## As1 F4 P3 Sr4 (Cm)
HSE06 results
DOS near EF (about ±0.4 eV): 0.137 states/eV per atom
excess enthalpy over a mechanical mixture of Cmcm SrAsF and Cmcm SrPF: 2.401 meV per atom

## Al2 Ba1 Ge2 La1 (P-3m1), neutral Al-on-Ge antisite (Al_{Ge}), 54-atom cell
HSE06 results
remark: doubtful: the cells may differ in a second way, such as a distortion that only some of them made, so their differences needn't come from the stated change
DOS near EF (about ±0.4 eV): 0.352 states/eV per atom

## Ga3 In1 Ir4 La2 (P-4m2), Pb dopant on an In site (Pb_{In}), 1 in 4
HSE06 results
DOS near EF (about ±0.4 eV): 0.365 states/eV per atom

## C1 Fe1 Y2 Zn1 (P4/mmm), neutral Y-on-Zn antisite (Y_{Zn}), 30-atom cell
GAM results
DOS near EF (about ±0.4 eV): 0.689 states/eV per atom
spin polarization near EF: -15.59 %
largest atomic spin magnetic moment: 1.058 μ_B

## In5 Rh1 (I4/mcm), neutral interstitial Rh (Rh_{i}), 24-atom cell
r2SCAN+SOC results
DOS near EF (about ±0.4 eV): 0.348 states/eV per atom

## SrMgAgZn (R3m), neutral Ag-on-Mg antisite, 32-atom cell
SG4 results
DOS near EF (about ±0.4 eV): 0.546 states/eV per atom

## Cu1 O4 Sn3 (I4mm)
rev-vdW-DF2 results
DOS near EF (about ±0.4 eV): 0.324 states/eV per atom
spin polarization near EF: 2.66 %
largest atomic spin magnetic moment: 0.221 μ_B

## Mo2 Pt1 Rh1 (P4/mmm)
r2SCAN+SOC results
DOS near EF (about ±0.4 eV): 0.685 states/eV per atom

## ZrTi2TaN4 (P2/m)
HSE06 results
DOS near EF (about ±0.4 eV): 0.322 states/eV per atom

## In1 Ti5 (Amm2)
AM05 results
DOS near EF (about ±0.4 eV): 1.348 states/eV per atom

## Y6As5S (C2/m), neutral Y vacancy (site 1 of 2), 36-atom cell
r2SCAN+rVV10 results
DOS near EF (about ±0.4 eV): 0.132 states/eV per atom

## bcc gold, substitutional Nb (Nb_{Au}), 1 in 32
HSE06 results
remark: doubtful: a missing or small moment may come from starting with too little spin, or none
DOS near EF (about ±0.4 eV): 0.283 states/eV per atom